{"compound": "trigonal Cd₄SSeTe₂", "space_group": "P3m1, #156", "system": "+2% [0001] uniaxial strain", "method": "HSE06", "calculated smallest direct gap [eV]": 0.605}